Calculated properties

We ran transition-state theory with Eckart tunneling on ωB97M-V//ωB97X-D3(BJ) on the vapor-phase conversion of MoOCl$_{4}$ and Ga(CH$_{3}$)$_{3}$ into MoO(CH$_{3}$)Cl$_{3}$ and Ga(CH$_{3}$)$_{2}$Cl by exchange of ligands (remark: not checked against measurements; overstated, as the saddle lies below the reactants) and found that its base-10 logarithm of the high-pressure-limit probability of reaction per collision at 100 °C is -5.8, its base-10 logarithm of the high-pressure-limit probability of reaction per collision at 200 °C is -5.8, its base-10 logarithm of the high-pressure-limit probability of reaction per collision at 300 °C is -5.9 and its base-10 logarithm of the high-pressure-limit probability of reaction per collision at 400 °C is -5.8.
When an In atom (bonded to 4 O; 3.56 Å from the defect) at an O vacancy holding one H (charge +1; as H on metal; the missing O was bonded to 4 In; nearest metals In at 1.9 Å, In at 2.4 Å, In at 2.4 Å, In at 2.8 Å and Zn at 3.5 Å) in amorphous InZnO_x (In/Zn = 2/1) is calculated with DFT (r2SCAN) (remark: such values missed their lab check, which had only other elements; a learned potential made the glass), the C_Q(¹¹⁵In) is 368 MHz and the EFG tensor asymmetry is 0.15.